Calculated properties

a-InGaZnO4 at a low density of 5.53 g/cm³, In atom (with a share of the trapped electrons; neighbours O at 2.14, 2.21, 2.23 and 2.29 Å; nearest metal Zn at 2.57 Å; 1.68 Å from the defect) at an O vacancy (charge 0; the missing O was bonded to 3 In and 1 Zn; nearest metals In at 1.7 Å, Zn at 2.0 Å, In at 2.5 Å, In at 2.9 Å and In at 2.9 Å) by HSE06 on r²SCAN geometries (remark: such values missed their lab check, which had only other elements; a learned potential made the glass) → nuclear quadrupole interaction constant C_Q(¹¹⁵In) -210 MHz, η (EFG) 0.78